DFT results

Formula & Symmetry & System & Theory & Result \\
\hline
SrMgZnIn$_2$ & I-4m2 & - & r2SCAN+D3(BJ) & DOS within ~0.2 eV of E$_F$ 0.426 states/eV per atom \\
IrRhPt$_{10}$ & C2/m & - & HSE & average volume per atom 14.9 A^3/atom \\
L11 PtCu & R-3m & +1.5% biaxial strain in the (11-20) plane & r²SCAN & average volume per atom 13.9 A^3/atom \\
4H-Ge & P6$_3$/mmc & +2.4% biaxial strain in the (11-20) plane & PET-MAD-S 1.6 (machine-learned potential) & energy relative to the unstrained structure 10.17 meV atom⁻¹; average in-plane stress (σ$_{xx}$ + σ$_{yy}$)/2 (tensile > 0) 2.896 GPa \\